DFT results

Crystal, Space group, Theory, Modulus of rigidity [GPa], Modulus of elasticity [GPa]
NaTiTa2N4, R-3m, r2SCAN meta-GGA, 122, 303
SrLaHfIrO6, Pc, r2SCAN meta-GGA, 69, 185